{"formula": "VZnGa₂ (100)", "sg": "No. 119", "case": "d_slab = 3.6 Å", "xc": "DFT-LDA", "remark": "doubtful: the cells may be in different spin or electronic states, so their differences needn't come from the stated change", "work function [eV]": 4.14}
{"formula": "Ti₅As₂S (100)", "sg": "No. 55", "case": "d_slab = 10.2 Å", "xc": "r2SCAN meta-GGA", "surface energy [J/m2]": 1.95}